monoclinic HfO2 (P21/c), F on O's site next to interstitial H, charge -2, at a 4-fold site of O, C1 symmetry, local vibrational mode: the 2nd highest of 3
functional: r2SCAN
fraction of the mode's kinetic energy localized on the defect's H atom: 0.98

diamond cubic Si (Fd-3m), Sb on Si's site next to interstitial Cl, charge 0, C1 symmetry, local vibrational mode: the only one
functional: r2SCAN
remark: may depend on the cell's size and k-points
fractional contribution to the mode kinetic energy from a Si neighbour 2.08 Å away from the Cl of the defect: 0.37
mode kinetic energy fraction on the larger contributor of 2 nearby Si atoms: 0.21
fraction of the mode's kinetic energy localized on the defect's Cl atom: 0.14
squared amplitude of the normalized mass-weighted eigenvector on a nearby Si atom (smaller value of 2 such atoms): 0.07

beta-Si3N4, C–O complex (C(Si)–O(N)), charge 0, Cs symmetry, local vibrational mode: the only one, mainly a stretch of N-C
functional: r2SCAN
remark: may lie within the host's longitudinal optical band
fraction of the mode's kinetic energy localized on the defect's C atom: 0.55
fractional contribution to the kinetic energy of the mode from one nitrogen atom located 1.44 Å from the defect carbon: 0.24
fraction of the mode's kinetic energy on an N atom 1.47 Å from the defect's C (larger fraction of 2 such atoms): 0.04
proportion of the vibrational mode's kinetic energy carried by an N neighbour 1.47 Å away from the C of the defect (lesser share of 2 such neighbours): 0.04
angle between the c axis and the displacement of the defect C atom: 89 deg

GaN, Al–N complex (Al(Ga)–N(i)), charge -1, C1 symmetry, local vibrational mode: the 7th highest of 8, in a phonon gap
functional: r2SCAN
fraction of the mode's kinetic energy localized on the defect's Al atom: 0.46
fractional contribution to the kinetic energy of the mode from one nitrogen atom located 1.91 Å from the defect aluminum: 0.05
fraction of the mode's kinetic energy on an N atom 1.93 Å from the defect's Al (larger fraction of 2 such atoms): 0.04
fraction of the mode's kinetic energy localized on the defect's N atom: 0.03
fractional contribution to the mode kinetic energy from a Ga neighbour 1.81 Å away from the N of the defect: 0.03
mode kinetic energy fraction on N at 1.49 Å from the defect's N: 0.03

InGaZnO4 (P2/m), Al–Si complex (Al(Ga)–Si(Ga)), Ga and Zn ordered in rows, charge +1, C1 but nearly Cs symmetry, local vibrational mode: the 5th highest of 6
functional: r2SCAN
fractional contribution to the kinetic energy of the mode from one oxygen atom located 1.74 Å from the defect aluminum: 0.36
fraction of the mode's kinetic energy localized on the defect's Al atom: 0.17
fraction of the mode's kinetic energy localized on the defect's Si atom: 0.11
fraction of the mode's kinetic energy on an O atom 1.66 Å from the defect's Si (larger fraction of 2 such atoms): 0.11
proportion of the vibrational mode's kinetic energy carried by an O neighbour 1.66 Å away from the Si of the defect (lesser share of 2 such neighbours): 0.11
fractional contribution to the kinetic energy of the mode from one oxygen atom located 1.67 Å from the defect silicon: 0.08

wurtzite ZnO (P63mc), Li on Zn's site next to interstitial H, charge 0, C3v symmetry, local vibrational mode: the 3rd highest of 5, shared by the defect's Li and H, 2-fold degenerate
functional: r2SCAN
remark: may lie within the host's longitudinal optical band
fraction of the mode's kinetic energy localized on the defect's Li atom: 0.40
fraction of the mode's kinetic energy localized on the defect's H atom: 0.14
fraction of the mode's kinetic energy on an O atom 1.87 Å from the defect's Li (larger fraction of 2 such atoms): 0.11
fractional contribution to the kinetic energy of the mode from one oxygen atom located 1.88 Å from the defect lithium: 0.10
proportion of the vibrational mode's kinetic energy carried by an O neighbour 1.87 Å away from the Li of the defect (lesser share of 2 such neighbours): 0.10
fractional contribution to the kinetic energy of the mode from one oxygen atom located 0.97 Å from the defect hydrogen: 0.04

monoclinic ZrO2 (P21/c), Nb–Si complex (Nb(Zr)–Si(Zr)), charge -1, C1 symmetry, local vibrational mode: the highest of 2, mainly a stretch of O-Si
functional: r2SCAN
fractional contribution to the kinetic energy of the mode from one oxygen atom located 1.64 Å from the defect silicon: 0.72
fraction of the mode's kinetic energy localized on the defect's Si atom: 0.18
fractional contribution to the kinetic energy of the mode from one oxygen atom located 1.70 Å from the defect silicon: 0.05

α-quartz SiO2 (P3221), C on Si's site next to Hf on Si's site, charge 0, C1 symmetry, local vibrational mode: the 2nd highest of 5, in a phonon gap
functional: r2SCAN
remark: the structure may be metastable in r2SCAN
fraction of the mode's kinetic energy localized on the defect's C atom: 0.38
mode kinetic energy fraction on the larger contributor of 2 nearby O atoms: 0.13
fractional contribution to the kinetic energy of the mode from one oxygen atom located 1.40 Å from the defect carbon: 0.07
squared amplitude of the normalized mass-weighted eigenvector on a nearby O atom (smaller value of 2 such atoms): 0.06
fractional contribution to the kinetic energy of the mode from one oxygen atom located 1.39 Å from the defect carbon: 0.04
angle between the c axis and the displacement of the defect C atom: 50 deg